Computed values

Task: estimate the GGA-PBEsol result for hexagonal LaNiAl (P-62m).
Answer: resistivity at 300 K 70 μΩ cm

Q: What does WC give for cubic Co4Hf3V (Im-3m)?
A: The net magnetic moment is 0.6 μB per atom.